r2SCAN+rVV10 gives an orthorhombic (Pca2_1) Hf₀.₅Zr₀.₅O₂(001) ferroelectric capacitor with Mo(110) electrodes at zero bias (8 cation planes thick, ordered alloy, bcc Mo strained to fit the film, abrupt single-domain model, polarization counted from cubic fluorite, with 1 O added for each outermost cation at its top interface, polarized away from the top interface) (remark: the same calculation in HSE06 missed its lab check) an electron barrier height for polarization directed away from the interface of 1.95 eV, a Schottky barrier for electrons ΦBn (P toward the contact) of 1.39 eV, a hole SBH at the interface on the tail side of the polarization vector of 2.65 eV and a Φp (P pointing toward the interface) of 3.20 eV.
RPBE on r2SCAN+rVV10 geometries predicts that a tetragonal PbTiO₃(001) thin film (space group P4mm) with platinum (001) top and bottom electrodes shorted together (17 cation planes thick, ending in PbO, fcc Pt strained to fit the film, abrupt single-domain model, with Sr in place of all the outermost cations at its top interface, polarized toward the top interface) (remark: the same calculation in HSE06 missed its lab check; carriers spilled into the film in r2SCAN+rVV10, so barriers and fields reflect a pinned band edge, not the interface) has an electron barrier height for polarization directed away from the interface of 0.99 eV, a Schottky barrier for electrons ΦBn (P toward the contact) of -0.30 eV, a hole SBH at the interface on the tail side of the polarization vector of 0.73 eV and a Φp (P pointing toward the interface) of 2.02 eV.
PBEsol with a finer k-mesh on r2SCAN+rVV10 geometries gives an orthorhombic (Pca2_1) Hf₀.₅Zr₀.₅O₂(001) ferroelectric capacitor with W(110) electrodes at zero bias (8 cation planes thick, ordered alloy, bcc W strained to fit the film, abrupt single-domain model, polarization counted from cubic fluorite, with 1/2 O removed and 1/2 N added for each outermost cation at its top interface, polarized away from the top interface) (remark: the same calculation in HSE06 missed its lab check) an electron barrier height for polarization directed away from the interface of 1.44 eV, a Schottky barrier for electrons ΦBn (P toward the contact) of 1.64 eV, a hole SBH at the interface on the tail side of the polarization vector of 2.61 eV and a Φp (P pointing toward the interface) of 2.42 eV.
TASK on r2SCAN+rVV10 geometries predicts that a short-circuited SrRuO₃/BaTiO₃/SrRuO₃ (001) capacitor with a tetragonal P4mm film and SrO-terminated electrodes (17 cation planes thick, ending in TiO2, cubic perovskite SrRuO3 strained to fit the film, abrupt single-domain model, with Al in place of all the outermost cations at its top interface, polarized toward the top interface, reached by spontaneous reversal from the opposite polarity) (remark: the same calculation in HSE06 missed its lab check; sensitive to spin) has an electron barrier height for polarization directed away from the interface of 1.62 eV, a Schottky barrier for electrons ΦBn (P toward the contact) of 1.67 eV, a hole SBH at the interface on the tail side of the polarization vector of 1.00 eV and a Φp (P pointing toward the interface) of 0.96 eV.
spin-polarized r2SCAN+rVV10 on geometries relaxed without spin gives a wurtzite Al₀.₆₇Sc₀.₃₃N(0001) film sandwiched between two Pt(111) electrodes under short-circuit boundary conditions (8 cation planes thick, ordered alloy with zigzag chains of the rarer cation, fcc Pt strained to fit the film, abrupt single-domain model, with 1/3 H added for each outermost cation at its top interface, polarized toward the top interface) (remark: the same calculation in HSE06 missed its lab check) an electron barrier height for polarization directed away from the interface of 1.88 eV, a Schottky barrier for electrons ΦBn (P toward the contact) of 2.15 eV, a hole SBH at the interface on the tail side of the polarization vector of 1.46 eV and a Φp (P pointing toward the interface) of 1.20 eV.
r2SCAN+rVV10 predicts that a shorted capacitor of polar (Pca21) ZrO2 (111) between Ti(0001) electrodes (6 cation planes thick, hcp Ti strained to fit the film, single domain, polarization counted from cubic fluorite) (remark: the same calculation in HSE06 missed its lab check; the electrode is strained by up to 7.4%; an electrode reconstructed; an interface reacted) has an electron barrier height for polarization directed away from the interface of 0.91 eV, a Schottky barrier for electrons ΦBn (P toward the contact) of 1.01 eV, a hole SBH at the interface on the tail side of the polarization vector of 3.46 eV and a Φp (P pointing toward the interface) of 3.36 eV.
TASK on r2SCAN+rVV10 geometries predicts that a zero-bias junction of w-Al₀.₆₇Sc₀.₃₃N(0001) with Ti-terminated TiN(111) on both sides (8 cation planes thick, ordered alloy with zigzag chains of the rarer cation, at +2% biaxial strain, rock-salt TiN strained to fit the film, abrupt single-domain model) (remark: the same calculation in HSE06 missed its lab check) has an electron barrier height for polarization directed away from the interface of 0.66 eV, a Schottky barrier for electrons ΦBn (P toward the contact) of 1.83 eV, a hole SBH at the interface on the tail side of the polarization vector of 3.00 eV and a Φp (P pointing toward the interface) of 1.83 eV.